DFT results

NbCo3 [R-3m] was studied in DFT (r2SCAN), where its formation energy from the elements equals 0.0 eV per atom. In experiments on NbCo3 (phase not stated), the formation enthalpy is -14.1 kcal/mol (298 K). Ta3TeBr7 [Cm] was studied in r²SCAN+rVV10, where its formation energy from the elements equals -1.0 eV per atom. CaUSbO2 [I4mm] was studied in DFT (r2SCAN), where its formation energy from the elements equals -2.6 eV per atom. Within DFT (r2SCAN), Pd2SnGe [P2_1/m] is found to have a formation energy from the elements of -0.4 eV per atom. lanthanum oxyorthosilicate [C2/c] was studied in DFT (r2SCAN), where its formation energy from the elements equals -3.5 eV per atom. Ho2RhSi3 [P6_3/mmc] was studied in DFT (r2SCAN), where its formation energy from the elements equals -1.0 eV per atom. Within DFT (r2SCAN), Y3AgIn3 [C2/m] is found to have a formation energy from the elements of -0.6 eV per atom. Within r²SCAN+rVV10, Au2SnBi [Pmmn] is found to have a formation energy from the elements of -0.1 eV per atom. Within DFT (r2SCAN), Y4Ru3Ag [P4/mmm] is found to have a formation energy from the elements of -0.3 eV per atom. Within DFT (r2SCAN), CaMg14Hf [P4/mmm] is found to have a formation energy from the elements of 0.0 eV per atom. Y2Au4Ga3Al [P-4m2] was studied in DFT (r2SCAN), where its formation energy from the elements equals -0.7 eV per atom. Within DFT (r2SCAN), Sr2InAl [Amm2] is found to have a formation energy from the elements of -0.4 eV per atom. Within DFT (r2SCAN), PtScF7 [P2_1/c] is found to have a formation energy from the elements of -2.7 eV per atom. Within r²SCAN+rVV10, C12H32N2O20P4Sn6 [P-1] is found to have a formation energy from the elements of -0.9 eV per atom. BaCuAgGe2 [I-4m2] was studied in DFT (r2SCAN), where its formation energy from the elements equals -0.3 eV per atom. NaPuWO4(SeO4) [I-4] was studied in DFT (r2SCAN), where its formation energy from the elements equals -2.1 eV per atom. Within DFT (r2SCAN), beta-bismuth triborate is found to have a formation energy from the elements of -2.3 eV per atom. ZrSBr [Pmmn] was studied in r²SCAN+rVV10, where its formation energy from the elements equals -1.8 eV per atom. CsK2MnCl5 [I4/mcm] was studied in r²SCAN+U+rVV10, where its formation energy from the elements equals -2.1 eV per atom. La3IrSi2 [Pnma] was studied in DFT (r2SCAN), where its formation energy from the elements equals -0.9 eV per atom. Ca2HfPt4Ge3 [P-4m2] was studied in DFT (r2SCAN), where its formation energy from the elements equals -0.9 eV per atom. SrPt2SnGe [P4/nmm] was studied in DFT (r2SCAN), where its formation energy from the elements equals -0.9 eV per atom. Within r²SCAN+rVV10, Rb3U3VS8 [R-3m] is found to have a formation energy from the elements of -1.7 eV per atom. Within DFT (r2SCAN), Y2ZrZn3 [P-3m1] is found to have a formation energy from the elements of -0.3 eV per atom.